trigonal gallium aluminum nitride Ga2AlN3 (No. 156), neutral v_Al center (site 1 of 2), 36-atom cell, from the pure elements
functional: MACE-MPA-0+D3(BJ) (machine-learned potential)
formation energy: 8.89 eV

1T-TiSe2 (No. 164), 2D slab, 3 layers
functional: DFT-LDA
cleavage energy: 0.34 J/m²